First-principles data

## YBiP2O8 in I-4m2, yttrium interstitial (Y_i), under the most favorable growth conditions for the defect
r2SCAN with HSE06 band edges results
formation energy with the Fermi level at midgap: 6.82 eV

## ferroelectric orthorhombic HfO2, interstitial phosphorus atom (P_i)
r2SCAN with HSE06 band edges results
no-phonon line energy for hole trapping by the defect in charge state -1: 3.30 eV
Franck-Condon shift dFC for capture of a hole by a center of charge -1: 1.37 eV
free-to-bound emission peak (radiative hole capture, initial q = -1): 1.93 eV
PL FWHM (300 K, hole capture, initial charge -1): 0.69 eV

## rutile GeO2, nitrogen-aluminum pair (N_O–Al_Ge)
PBE0 results
remark: Al_Ge–N_O(+4) may not be converged; Al_Ge–N_O(+3) has rearranged away from the named sites
(+4/+3) charge transition level above the VBM: 1.12 eV

## MoWSe4 in P-6m2, (0001) facet, Se-terminated, with Mo beneath, from the bulk band edges
r2SCAN+rVV10 results
electron affinity χ: 4.05 eV

## KBaFeO3 in Cmce, (021) surface, ending in Ba over O, from the bulk band edges
r2SCAN+U results
electron affinity χ: 0.10 eV

## PbTeO3 in P41, Te vacancy
r2SCAN with HSE06 band edges results
remark: further charges may be stable
ZPL energy for electron capture by the 0 charge state: 1.94 eV
Franck-Condon shift dFC for capture of an electron by a center of charge 0: 1.26 eV
mean phonon energy Eph for capture of an electron by the 0 charge state: 69 meV
classical electron capture barrier ΔEb (initial charge 0): 0.09 eV

## hexagonal perovskite Ta4Ba5O15, oxygen vacancy (V_O), Wyckoff 6i, at 0.16 0.84 0.39 in direct coordinates
DD-RSH-CAM results
remark: further charges may be stable
(+2/+1) charge transition level above the VBM: 4.43 eV
(+2/+1) charge transition level below the CBM: 1.20 eV
(+1/0) charge transition level above the VBM: 5.07 eV
(+1/0) charge transition level below the CBM: 0.56 eV

## CrBr2 in C2/m, (001) facet, Br-terminated, with Cr beneath
r2SCAN+U+rVV10 results
E_surf: 0.11 J/m2